Simulation summary

- Bi3InSn2Se8 [C2/m], (010) surface, ending in Bi3InSn2Se8 over Bi3InSn2Se8: r2SCAN+rVV10 perpendicular relaxation of the outermost indium atoms away from the slab's central plane -0.51 Å, perpendicular relaxation of the outermost tin atoms away from the slab's central plane -0.23 Å
- CuAu-ordered GaAlN2 (112) surface [P-4m2], terminated by GaAlN2 over GaAlN2: r²SCAN perpendicular relaxation of the outermost nitrogen atoms away from the slab's central plane 0.00 Å, perpendicular relaxation of the outermost gallium atoms away from the slab's central plane -0.19 Å, perpendicular relaxation of the outermost aluminum atoms away from the slab's central plane -0.20 Å
- monoclinic Sr2Ag(AsO4)2 (010) surface [C2/m], terminated by half a plane of O over Sr2AgAs2O4: r²SCAN perpendicular relaxation of the outermost oxygen atoms away from the slab's central plane -0.23 Å
- trigonal BaCaCr2O8 (10-10) surface [P-3m1], terminated by O (out of CrO2) over CrO (out of CrO2) and 2 O: r²SCAN perpendicular relaxation of the outermost oxygen atoms away from the slab's central plane -0.18 Å
- orthorhombic silicon diselenide (100) surface, terminated by Se over Si: r2SCAN+rVV10 perpendicular relaxation of the outermost selenium atoms away from the slab's central plane 0.05 Å
- monoclinic AgZnGaS3 (010) surface [Cm], terminated by AgZnGaS3 over AgZnGaS3: r²SCAN perpendicular relaxation of the outermost gallium atoms away from the slab's central plane -0.47 Å, perpendicular relaxation of the outermost zinc atoms away from the slab's central plane -0.48 Å, perpendicular relaxation of the outermost silver atoms away from the slab's central plane -0.48 Å
- 4H-strontium manganite (10-10) surface [P63/mmc], terminated by half a plane of Sr2O2 over 2 O: r2SCAN+U perpendicular relaxation of the outermost oxygen atoms away from the slab's central plane -0.21 Å, perpendicular relaxation of the outermost strontium atoms away from the slab's central plane -0.30 Å
- orthorhombic BiInTe (100) surface [Pnma], terminated by InTe over Bi: r2SCAN+rVV10 perpendicular relaxation of the outermost indium atoms away from the slab's central plane -0.35 Å, perpendicular relaxation of the outermost tellurium atoms away from the slab's central plane 0.50 Å
- rhombohedral aluminum carbide (10-11) surface, terminated by Al over C, Al and C: r²SCAN perpendicular relaxation of the outermost aluminum atoms away from the slab's central plane -0.27 Å
- CaPt2O4 [P42/mmc], (110) surface, ending in half a plane of CaO2 over Pt and 2 O: r²SCAN perpendicular relaxation of the outermost oxygen atoms away from the slab's central plane 0.02 Å, perpendicular relaxation of the outermost calcium atoms away from the slab's central plane -0.36 Å
- Ba2MgSi2O7 [C2/c], (010) surface, ending in 2 Ba over 2 O: r²SCAN perpendicular relaxation of the outermost barium atoms away from the slab's central plane -0.35 Å
- orthorhombic Sr2CdAs2 (100) surface [Cmc21], terminated by Sr2CdAs2 over Sr2CdAs2: r2SCAN+rVV10 perpendicular relaxation of the outermost cadmium atoms away from the slab's central plane 0.01 Å
- α-zinc diphosphide (001) surface [P43212], terminated by Zn over P: r²SCAN perpendicular relaxation of the outermost zinc atoms away from the slab's central plane -0.40 Å
- orthorhombic DyAuAl (101) surface [Pnma], terminated by Dy2Au over Al: r²SCAN perpendicular relaxation of the outermost dysprosium atoms away from the slab's central plane -0.12 Å, perpendicular relaxation of the outermost gold atoms away from the slab's central plane -0.34 Å
- triclinic sodium ferrate(IV) [P-1], (112)-oriented surface, terminated by O (out of NaO) over Na, Na (out of NaO) and NaFe: r2SCAN+U perpendicular relaxation of the outermost oxygen atoms away from the slab's central plane -0.21 Å
- monoclinic Al2Si2O7 (11-1) surface [C2/c], terminated by 2 O over AlO: r²SCAN perpendicular relaxation of the outermost oxygen atoms away from the slab's central plane -0.18 Å
- monoclinic LaMoO4 (11-1) surface [C2/c], terminated by half a plane of O over Mo, O, O, La, O, O, La, O, O, Mo, 2 O and Mo: r2SCAN+U perpendicular relaxation of the outermost oxygen atoms away from the slab's central plane 0.51 Å
- tetragonal Ca4BiPO (110) surface [I4mm], terminated by half a plane of Ca over Ca2BiPO: r²SCAN perpendicular relaxation of the outermost calcium atoms away from the slab's central plane -0.30 Å
- monoclinic InVF4 (31-1) surface [C2/c], terminated by F over F and F: r2SCAN+U perpendicular relaxation of the outermost fluorine atoms away from the slab's central plane -0.11 Å
- trigonal BaTiV2O8 (0001) surface [P-3m1], terminated by half a plane of Ba over O: r²SCAN perpendicular relaxation of the outermost barium atoms away from the slab's central plane -0.29 Å
- orthorhombic ZrRh (010) surface [Cmcm], terminated by Zr over Rh: r²SCAN perpendicular relaxation of the outermost zirconium atoms away from the slab's central plane -0.16 Å
- Zr5Pb3Sb [P63/mcm], (10-10) surface, ending in Pb over Zr: r²SCAN perpendicular relaxation of the outermost lead atoms away from the slab's central plane 0.11 Å
- tetragonal Mo3Si4 (110) surface [I4/mmm], terminated by Mo3Si4 over Mo3Si4: r²SCAN perpendicular relaxation of the outermost molybdenum atoms away from the slab's central plane -0.11 Å, perpendicular relaxation of the outermost silicon atoms away from the slab's central plane 0.04 Å
- fresnoite-type K2V3O8 (100) surface, terminated by O over K: r2SCAN+U perpendicular relaxation of the outermost oxygen atoms away from the slab's central plane -0.19 Å